[r2SCAN ΔSCF on r2SCAN+rVV10 geometries] Cu(100) (clean surface), surface Cu atom (bonded to 8 Cu, and to C and Co of the adsorbate; level with the adsorbate-free surface's top heavy atom) beside the adsorbed product of the step CoCp(CO)2 → Co(C5H5)(CO)* + CO*, at a coverage of 0.99/nm² (remark: its lab check passed, but had no case like this; the product may have lower forms): core-level Cu 2p3/2 binding energy (from the Fermi level, calibrated to one measured line) = 932.91 eV, core-level Cu 2p3/2 binding-energy shift (relative to the substrate's own line) = 0.10 eV, initial-state part of the Cu 2p3/2 shift (relative to the substrate's own line) = 0.07 eV, final-state (screening) part of the Cu 2p3/2 shift (relative to the substrate's own line) = 0.03 eV